Computed values

According to r2SCAN, Ba2AgZn5 [Cmcm] has a computed bandgap energy of 0.00 eV.
At the HSE06 level, Cs₂Li₂PuO₄ [C2/m] shows a computed bandgap energy of 3.47 eV.
According to r2SCAN, FeCu2Al3 [Cmmm] has a computed bandgap energy of 0.00 eV.
At the r2SCAN+U level, Mn(CO3)2 [P21/c] shows a computed bandgap energy of 1.84 eV.
According to HSE06, Cs₂KAlSb₂ [Ibam] has a computed bandgap energy of 1.67 eV.
At the r2SCAN level, La₃Pd₂Ge₇ [P2/m] shows a computed bandgap energy of 0.00 eV.
According to HSE06, RbMgNpTe₃ [Cmcm] has a computed bandgap energy of 1.71 eV.
At the HSE06 level, LaTa₂O₅N [Pc] shows a computed bandgap energy of 3.54 eV.